DFT results

[B3LYP-D4/C-PCM] Si–O bond-breaking reaction in aqueous HF2⁻ etching of SiGe oxide, modeled by the Si(OH)3-OGe(OH)3 cluster, 3 additional explicit H₂O, etchant at 1 mol L⁻¹, associative reaction path (remark: this method missed its lab check): Gibbs energy rise at 25 °C (between the two points that set ωB97M-V's barrier) = 37.9 kJ/mol
[B3LYP-D4/C-PCM] aqueous cleavage of the Si-Si bond of Si(SiH3)(PH2)(OH)-SiH3 (a cluster model of silicon with phosphorus) by HF2⁻, 3 additional explicit H₂O, etchant at 1 mol L⁻¹, associative reaction path (remark: this method missed its lab check): Gibbs energy rise at 25 °C (between the two points that set ωB97M-V's barrier) = 97.1 kJ/mol
[B3LYP-D4/C-PCM] cleavage of the Si–Si bond in the Si cluster model Si(OH)2F-SiH3 by aqueous OH⁻, 3 additional explicit H₂O, etchant at 1 mol L⁻¹, associative reaction path (remark: this method missed its lab check): Gibbs energy rise at 25 °C (between the two points that set ωB97M-V's barrier) = 53.8 kJ/mol
[B3LYP-D4/C-PCM] the aqueous cleavage of the Ge-H bond of Ge(SiH3)(OH)2-H (a cluster model of SiGe) by F⁻, 3 further explicit waters, etchant at 1 mol/L, associative path (remark: this method missed its lab check; ωB97M-V's barriers for Ge and SiGe are far above those from measured etch rates): Gibbs energy rise at 25 °C (between the two points that set ωB97M-V's barrier) = 143.2 kJ/mol
[B3LYP-D4/C-PCM] aqueous cleavage of the Ga-O bond of Ga(OH)2(H2O)-OSn(OH)3 (a cluster model of an oxide of In, Ga, Zn or Sn, such as IGZO or ITO) by acid hydrolysis with H3O⁺, 3 additional explicit water molecules, 1 M etchant, hydrolysis (remark: this method missed its lab check; the metal has fewer neighbors than in many solids, so may react far more easily than its film; the metal may hold too few waters; ωB97M-V's barriers on metals are below measured ones; forms with a further bridge, which can be much lower, were left out): Gibbs energy rise at 25 °C (between the two points that set ωB97M-V's barrier) = 41.6 kJ/mol
[B3LYP-D4/C-PCM] the aqueous cleavage of the Si-Si bond of Si(SiH3)2(OH)-SiH3 (a cluster model of silicon) by H3PO4, 3 further explicit waters, etchant at 1 mol/L, direct path with no adduct (remark: this method missed its lab check): Gibbs energy rise at 25 °C (between the two points that set ωB97M-V's barrier) = 122.1 kJ/mol
[B3LYP-D4/C-PCM] SiO2 etching by aqueous OH⁻ plus N(CH3)4⁺ (cluster SiF3-OSi(OH)3, Si-O bond broken), extra explicit H2O: 3, etchant: 1 mol/L, preassociated, mechanism: associative (remark: this method missed its lab check): Gibbs energy rise at 25 °C (between the two points that set ωB97M-V's barrier) = 73.6 kJ/mol
[B3LYP-D4/C-PCM] aqueous reaction Si(OSiH3)3-NHSiH3 + H3O⁺ (acid hydrolysis of the Si-N bond, silicon oxynitride cluster model), 3 additional explicit H₂O, etchant at 1 mol L⁻¹, associative reaction path (remark: this method missed its lab check; ωB97M-V's Si-N barriers are far below those from measured etch rates): Gibbs energy rise at 25 °C (between the two points that set ωB97M-V's barrier) = 54.0 kJ/mol
[B3LYP-D4/C-PCM] the aqueous oxidation of the Al-Sb bond of Al(OH)2(H2O)-SbH2 (a cluster model of AlSb) by Br2, 3 further explicit waters, etchant at 1 mol/L, one-step oxidation (remark: this method missed its lab check; the metal has fewer neighbors than in many solids, so may react far more easily than its film; the metal may hold too few waters; ωB97M-V's barriers on metals are below measured ones): Gibbs energy rise at 25 °C (between the two points that set ωB97M-V's barrier) = 37.7 kJ/mol
[B3LYP-D4/C-PCM] the aqueous cleavage of the Si-H bond of Si(OH)F2-H by OH⁻, 3 further explicit waters, etchant at 1 mol/L, associative path (remark: this method missed its lab check): Gibbs energy rise at 25 °C (between the two points that set ωB97M-V's barrier) = 81.9 kJ/mol
[B3LYP-D4/C-PCM] the aqueous cleavage of the Si-N bond of SiF3-N(SiH3)2 (a cluster model of silicon nitride) by acid hydrolysis with H3O⁺, 3 further explicit waters, etchant at 1 mol/L, associative path (remark: this method missed its lab check; ωB97M-V's Si-N barriers are far below those from measured etch rates): Gibbs energy rise at 25 °C (between the two points that set ωB97M-V's barrier) = 68.4 kJ/mol
[B3LYP-D4/C-PCM] Si–N bond cleavage in Si(NHSiH3)F2-NHSiH3 (silicon nitride cluster model) via acid hydrolysis with aqueous H3O⁺, 3 additional explicit H₂O, etchant at 1 mol L⁻¹, associative reaction path (remark: this method missed its lab check; ωB97M-V's Si-N barriers are far below those from measured etch rates): Gibbs energy rise at 25 °C (between the two points that set ωB97M-V's barrier) = 58.4 kJ/mol
[B3LYP-D4/C-PCM] aqueous cleavage of the Si-N bond of Si(OPO(OH)2)(OH)2-NHSiH3 (a cluster model of nitride in phosphoric acid) by OH⁻, 3 additional explicit H₂O, etchant at 1 mol L⁻¹, associative reaction path (remark: this method missed its lab check; ωB97M-V's Si-N barriers are far below those from measured etch rates): Gibbs energy rise at 25 °C (between the two points that set ωB97M-V's barrier) = 63.2 kJ/mol
[B3LYP-D4/C-PCM] Mo–O bond cleavage in MoO2(OH)-OMoO2OH (a cluster model of MoO3) by H2SO4 in aqueous solution, microsolvated by 3 additional H2O, c(preassociated etchant) = 1 mol/L, entering ligand first adds to the metal center (remark: this method missed its lab check; rough, as its top isn't a saddle; the metal has fewer neighbors than in many solids, so may react far more easily than its film; the metal may hold too few waters; ωB97M-V's barriers on metals are below measured ones; forms with a further bridge, which can be much lower, were left out): Gibbs energy rise at 25 °C (between the two points that set ωB97M-V's barrier) = 29.0 kJ/mol
[B3LYP-D4/C-PCM] cleavage of the Si–Si bond in the Si cluster model Si(OH)3-SiH3 by aqueous OH⁻, 6 additional explicit H₂O, etchant at 1 mol L⁻¹, associative reaction path (remark: this method missed its lab check): Gibbs energy rise at 25 °C (between the two points that set ωB97M-V's barrier) = 69.4 kJ/mol
[B3LYP-D4/C-PCM] aqueous cleavage of the Si-Si bond of Si(SiH3)(NH2)(OH)-SiH3 (a cluster model of silicon with nitrogen) by water, 3 additional explicit water molecules, pure water, associative mechanism (remark: this method missed its lab check): Gibbs energy rise at 25 °C (between the two points that set ωB97M-V's barrier) = 67.3 kJ/mol
[B3LYP-D4/C-PCM] H2O2-mediated oxidation of the Ge–Ge bond of Ge(SiH3)2(OH)-GeH3 (a molecular model of SiGe) in water, extra explicit H2O: 3, etchant: 1 mol/L, mechanism: one-step oxidation (remark: this method missed its lab check; B3LYP-D4 and ωB97M-V disagree, so the saddle may be misplaced; ωB97M-V's barriers for Ge and SiGe are far above those from measured etch rates): Gibbs energy rise at 25 °C (between the two points that set ωB97M-V's barrier) = 128.2 kJ/mol
[B3LYP-D4/C-PCM] Y(OH)2(H2O)-OSi(OH)3 + HF2⁻ reaction in water (Y–O bond breaking, Y silicate cluster model), 1 M etchant, 3 more waters treated explicitly, bond from the metal to the incoming group forms first (remark: this method missed its lab check; the metal has fewer neighbors than in many solids, so may react far more easily than its film; the metal may hold too few waters; ωB97M-V's barriers on metals are below measured ones; forms with a further bridge, which can be much lower, were left out): Gibbs energy rise at 25 °C (between the two points that set ωB97M-V's barrier) = 40.5 kJ/mol
[B3LYP-D4/C-PCM] aqueous cleavage of the Si-H bond of Si(SiH3)(PH2)(OH)-H (a cluster model of silicon with phosphorus) by F⁻, 3 additional explicit H₂O, etchant at 1 mol L⁻¹, associative reaction path (remark: this method missed its lab check; rough, as its top isn't a saddle): Gibbs energy rise at 25 °C (between the two points that set ωB97M-V's barrier) = 103.3 kJ/mol
[B3LYP-D4/C-PCM] NH3-mediated Zr–O bond hydrolysis in Zr(OH)3–OZr(OH)3 (ZrO2 cluster model) in water, 3 additional explicit water molecules, 1 M etchant, hydrolysis (remark: this method missed its lab check; rough, as its top isn't a saddle; the metal has fewer neighbors than in many solids, so may react far more easily than its film; the metal may hold too few waters; ωB97M-V's barriers on metals are below measured ones; forms with a further bridge, which can be much lower, were left out): Gibbs energy rise at 25 °C (between the two points that set ωB97M-V's barrier) = 40.2 kJ/mol
[B3LYP-D4/C-PCM] aqueous cleavage of the Al-N bond of [Al(OH)3-NH2]⁻ (a cluster model of AlN in an alkali) by water, hydrolysis in pure water, 3 additional explicit water molecules (remark: this method missed its lab check; the metal has fewer neighbors than in many solids, so may react far more easily than its film; the metal may hold too few waters; ωB97M-V's barriers on metals are below measured ones): Gibbs energy rise at 25 °C (between the two points that set ωB97M-V's barrier) = 3.3 kJ/mol
[B3LYP-D4/C-PCM] breaking of the Si-N bond by H2F3⁻(aq) in SiN_x modeled as the cluster Si(OH)3-N(SiH3)2, 3 additional explicit H₂O, etchant at 1 mol L⁻¹, associative reaction path (remark: this method missed its lab check; ωB97M-V's Si-N barriers are far below those from measured etch rates): Gibbs energy rise at 25 °C (between the two points that set ωB97M-V's barrier) = 70.1 kJ/mol
[B3LYP-D4/C-PCM] Si–N bond cleavage in Si(CH3)3-NHSiH3 (a cluster model of SiCN) by H3PO4 in aqueous solution, with 3 extra water molecules treated explicitly, 1 mol L⁻¹ etchant, direct pathway involving no adduct (remark: this method missed its lab check; ωB97M-V's Si-N barriers are far below those from measured etch rates): Gibbs energy rise at 25 °C (between the two points that set ωB97M-V's barrier) = 57.1 kJ/mol
[B3LYP-D4/C-PCM] SiO2 etching by aqueous HF2⁻ plus NH4⁺ (cluster Si(OH)2F-OSiH3, Si-O bond broken), extra explicit H2O: 3, etchant: 1 mol/L, preassociated, mechanism: associative (remark: this method missed its lab check): Gibbs energy rise at 25 °C (between the two points that set ωB97M-V's barrier) = 47.8 kJ/mol